First-principles data

Tersoff (force field) predicts that tetragonal CSi<sub>3</sub> (P-4m2) (under 9 GPa pressure) has a lowest optical-branch frequency at the BZ center (negative for an imaginary mode) of 330.3 1/cm.